{"compound": "CoTiAl2", "space_group": "P4/mmm, #123", "method": "PET-OMat-S (machine-learned potential)", "lowest optical phonon at the zone centre (negative if imaginary) [cm⁻¹]": 189.5}
{"compound": "TiVC", "space_group": "R3m", "method": "MACE-MPA-0 (machine-learned potential)", "shear modulus (Hill average) [GPa]": 33.70, "Young's modulus (Hill average) [GPa]": 94.95, "elastic constant C11 [GPa]": 305.1, "elastic constant C12 [GPa]": 122.7, "elastic constant C13 [GPa]": 112.8, "elastic constant C33 [GPa]": 259.0}
{"compound": "CrCl3", "system": "ultrathin sheet", "method": "r2SCAN meta-GGA", "electron affinity [eV]": 5.00}
{"compound": "TaNb2VC2", "space_group": "Cm, #8", "system": "+1.2% uniaxial strain parallel to [100]", "method": "MACE-MPA-0 (machine-learned potential)", "volume [Å³/atom]": 13.3}